DFT results

Task: estimate the r2SCAN+rVV10//rev-vdW-DF2 result for decomposition of surface-bound CF into carbon and F adatoms on Rh(111) (remark: the same calculation in rev-vdW-DF2 missed its lab check; the slab's lower magnetic state isn't used).
Answer: Ea from the adsorbed reactant 1.49 eV

Task: estimate the r2SCAN+rVV10//rev-vdW-DF2 result for the reaction WBr3* → WBr2* + Br* on Si-terminated tetragonal WSi2(112) (remark: the same calculation in rev-vdW-DF2 missed its lab check).
Answer: Ea from the adsorbed reactant 0.19 eV

Task: estimate the optB88-vdW//rev-vdW-DF2 result for the surface reaction SiFI_ads → SiF_ads + I_ads on CoSi(100), Co/Si termination (remark: the same calculation in rev-vdW-DF2 missed its lab check; the top lies below the separated reactants or products).
Answer: Ea from the adsorbed reactant 0.21 eV

Task: estimate the rev-vdW-DF2 result for the bond-breaking step Si2H6* → SiH3SiH2* + H* on fluorine-precovered molybdenum (110), 7.1 F nm⁻² (supercell area of 1.12 nm²) (remark: this method missed its lab check on clean surfaces' barriers; the layer rearranges into a higher form than its reference, and a lower one may exist; an adsorbate has partly split; an adsorbed state may be short-lived; it may split as it lands; the barrier may be far too high, as the path may not begin at the reactant's lowest pose).
Answer: Ea from the adsorbed reactant 0.42 eV

Task: estimate the rev-vdW-DF2 result for the fragmentation of adsorbed Al(CH3)2F into Al(CH3)F and CH3 adspecies on Al-terminated Al3Ti(110) (remark: this method missed its lab check).
Answer: Ea from the adsorbed reactant 0.03 eV and saddle-point energy with respect to the gaseous reactant -1.30 eV

Task: estimate the optB88-vdW//rev-vdW-DF2 result for the reaction Ti(cyclo[CCHCHCHCH])(Cp)* → Ti(Cp)* + cyclo[CCHCHCHCH]* on Si-terminated C54-TiSi2(111) (remark: the same calculation in rev-vdW-DF2 missed its lab check).
Answer: Ea from the adsorbed reactant 1.04 eV

Q: What does RPBE//rev-vdW-DF2 give for the surface reaction CH2CC_ads → CHCC_ads + H_ads on IrAl(110), Al/Ir termination?
A: The Ea from the adsorbed reactant is 1.35 eV.

Task: estimate the rev-vdW-DF2 result for the surface reaction CH3CHCH_ads → CH3CCH_ads + H_ads on NiSi(111), Ni/Si termination (remark: this method missed its lab check).
Answer: Ea from the adsorbed reactant 1.28 eV

Task: estimate the r2SCAN+rVV10//rev-vdW-DF2 result for the bond scission step SiI3OC(CH3)(CHC(CH3)(O))* → SiI2OC(CH3)(CHC(CH3)(O))* + I* on the Ru/Si termination of CsCl-type RuSi(110) (remark: the same calculation in rev-vdW-DF2 missed its lab check; a lower, chelated state may have been missed; it probably has a faster way to split).
Answer: Ea from the adsorbed reactant 0.17 eV

Q: What does RPBE//rev-vdW-DF2 give for the elementary step SiH4* → SiH3* + H* on the Si-terminated (210) surface of TiSi (cell with b < c < a)?
A: The Ea from the adsorbed reactant is 0.30 eV and the saddle-point energy with respect to the gaseous reactant is -0.18 eV.

Q: What does r2SCAN+rVV10//rev-vdW-DF2 give for the surface reaction Ti(NH2)F2_ads → Ti(NH)F2_ads + H_ads on TiN(100), N/Ti termination (remark: the same calculation in rev-vdW-DF2 missed its lab check)?
A: The Ea from the adsorbed reactant is 1.06 eV.

Q: What does RPBE//rev-vdW-DF2 give for the formation of SiIN(C(CH3)(NCH(CH3)2))(CH(CH3)2)* and I* from SiI2N(C(CH3)(NCH(CH3)2))(CH(CH3)2)* on the NiSi2(111) surface terminated by Si atoms?
A: The Ea from the adsorbed reactant is 0.46 eV.

Task: estimate the RPBE//rev-vdW-DF2 result for the loss of one Si atom from adsorbed SiSiSi to the Ru(0001) surface, leaving Si2* and Si* (remark: an adsorbate's atoms are at most weakly bonded to each other).
Answer: Ea from the adsorbed reactant 0.20 eV

Q: What does RPBE//rev-vdW-DF2 give for the dissociation of adsorbed Al(CH3CH(CH2)CH3)Cl2 into adsorbed Al(CH3CH(CH2)CH3)Cl and Cl on Al/Ni-terminated NiAl(110)?
A: The Ea from the adsorbed reactant is 0.40 eV and the saddle-point energy with respect to the gaseous reactant is -0.03 eV.

Q: What does rev-vdW-DF2 give for loss of one H atom from adsorbed SiH2N(CH3)2 to the surface, forming SiHN(CH3)2* and H*, on Si-terminated Mo5Si3(110) (remark: this method missed its lab check; the barrier may be too low, as DFT didn't follow the whole path)?
A: The Ea from the adsorbed reactant is 0.71 eV.

Q: What does rev-vdW-DF2 give for the reaction SiBrCH3* → SiCH3* + Br* on Si-terminated Mo3Si(110) (remark: this method missed its lab check)?
A: The Ea from the adsorbed reactant is 0.18 eV.

Task: estimate the optB88-vdW//rev-vdW-DF2 result for the reaction Al(CH3CH(CH2)CH3)(N(CH3)2)* → Al(N(CH3)2)* + CH3CH(CH2)CH3* on Al/Sc-terminated Al3Sc(111) (remark: the same calculation in rev-vdW-DF2 missed its lab check; the barrier may be too low, as DFT didn't follow the whole path).
Answer: Ea from the adsorbed reactant 1.42 eV

Q: What does optB88-vdW//rev-vdW-DF2 give for the reaction SiClI* → SiI* + Cl* on Si-terminated tetragonal MoSi2(112) (remark: the same calculation in rev-vdW-DF2 missed its lab check)?
A: The Ea from the adsorbed reactant is 0.31 eV.

Task: estimate the r2SCAN+rVV10//rev-vdW-DF2 result for the surface step Ru(PF3)(ads) → Ru(ads) + PF3(ads) on RuAl(100) with Al termination (remark: the same calculation in rev-vdW-DF2 missed its lab check).
Answer: Ea from the adsorbed reactant 1.69 eV

Q: What does optB88-vdW//rev-vdW-DF2 give for the reaction SiClF2* → SiF2* + Cl* on Co/Si-terminated CoSi2(110) (remark: the same calculation in rev-vdW-DF2 missed its lab check; the saddle has no imaginary mode on a rigid slab)?
A: The Ea from the adsorbed reactant is 0.20 eV.

Q: What does rev-vdW-DF2 give for CHNH2* dissociation to CNH2* + H* on Si-terminated RhSi(011), a MnP-type structure indexed with b < a < c (remark: this method missed its lab check)?
A: The Ea from the adsorbed reactant is 1.45 eV.

Q: What does RPBE//rev-vdW-DF2 give for the surface step AlH2(N(CH3)3)* → AlH(N(CH3)3)* + H* on the W(110) surface?
A: The Ea from the adsorbed reactant is 0.11 eV.

Task: estimate the optB88-vdW//rev-vdW-DF2 result for the reaction CH2C(CH2)NH* → CH2C(CH2)N* + H* on Ni-terminated δ-Ni2Si(100) (axes b < a < c) (remark: the same calculation in rev-vdW-DF2 missed its lab check).
Answer: Ea from the adsorbed reactant 1.12 eV

Q: What does RPBE//rev-vdW-DF2 give for decomposition of adsorbed Ir(C2H5)Cl2 to adsorbed IrCl2 and adsorbed C2H5 on the Ir(111) surface (remark: only an estimate, as no saddle converged)?
A: The Ea from the adsorbed reactant is 0.57 eV.